First-principles data

| formula | system | method | remark | log10 of the rate constant of the forward reaction in s⁻¹ at 200 °C | log10 of the rate constant of the forward reaction in s⁻¹ at 300 °C | log10 of the rate constant of the forward reaction in s⁻¹ at 400 °C | lg(k_rev/s⁻¹) at 300 °C, site-normalised, unit coverages |
|---|---|---|---|---|---|---|---|
| H loss from adsorbed BH3 to give BH2* and H* on Mo(110) after preadsorption of 2.3 C5H5 per nm² | 1.75 nm² cell | harmonic transition-state theory on rev-vdW-DF2 | this method missed its lab check on clean surfaces' barriers; the barrier may be too high, as the path starts above the reactants' lowest state | 8.5 | 9.4 | 10.0 | 7.6 |